Simulation summary

compound & space group & system & theory & remark & result \\
\hline
C10H12N2 & P21/c & at 2 GPa & G0W0+BSE & - & index of refraction n at a wavelength of 589 nm accounting for electron-hole attraction 1.831 \\
TiAg2Al & Fm-3m, cubic & - & r²SCAN & - & heat of formation -0.07 eV atom⁻¹ \\
YInCl6 & C2/c, monoclinic & - & PBEsol0 & - & calculated energy band gap 5.78 eV \\
stannite Cu2ZnGeSe4 & I-42m & +1% uniaxial strain along [110] & r²SCAN & - & strain energy per atom 0.556 meV per atom; applied uniaxial stress (σ > 0 for tension) 0.810 GPa \\
Fe4Co2PdNi & Amm2, orthorhombic & - & PET-OMat-S (machine-learned potential) & - & volume per atom 12.1 Å³/atom \\
ZrS5 & Cmcm, orthorhombic & - & r²SCAN & doubtful: it includes the strain energy of another functional's geometry & heat of formation -0.79 eV atom⁻¹ \\
1T-HfS2 & P-3m1 & +2% uniaxial strain along [0001], other dimensions held & HSE06+D3 & - & calculated smallest valence-to-conduction band gap at the same k-point 2.868 eV; reciprocal of the direction-averaged inverse hole effective mass 0.365 m_e; strain energy per atom 0.331 meV per atom; applied uniaxial stress (σ > 0 for tension) 0.401 GPa \\
Pd3SeS3Te2 & P3m1 & - & rev-vdW-DF2 & - & density of states N(E) averaged over approximately E_F ± 0.2 eV 0.480 states/eV per atom \\
Au8Zn2Ga & C2/m, monoclinic & - & LDA & - & density of states N(E) averaged over approximately E_F ± 0.4 eV 0.282 states/eV per atom \\
Pd5CuSn4 & P4/mmm & - & GGA-PBEsol & - & density of states N(E) averaged over approximately E_F ± 0.2 eV 0.425 states/eV per atom \\
Al3B3N3SbP2 & P31m, trigonal & biaxially strained by +0.75% in the (0001) plane & GW (G0W0 from HSE06) & - & calculated smallest valence-to-conduction band gap at the same k-point 1.752 eV; median photon energy of the optical transitions 6.931 eV \\
UNi4Al & F-43m, cubic & biaxially strained by +1% in the (001) plane & GGA-PBEsol & - & volume per atom 13.2 Å³/atom \\
ZnAu2Ga & P6_3/mmc, hexagonal & under 5 GPa & vdW-DF3-opt2 & - & density of states N(E) averaged over approximately E_F ± 0.2 eV 0.192 states/eV per atom \\
K2MnBr4 & I4/mmm, tetragonal & - & r2SCAN+rVV10 & not the ground state & heat of formation -1.82 eV atom⁻¹ \\
TiCo5Pt4 & P4/mmm, tetragonal & - & GGA-PBEsol & - & net magnetization 0.87 μB/atom \\
Sn3Ge2Si3 & P3m1, trigonal & - & GGA-PBEsol & - & density of states N(E) averaged over approximately E_F ± 0.2 eV 0.180 states/eV per atom \\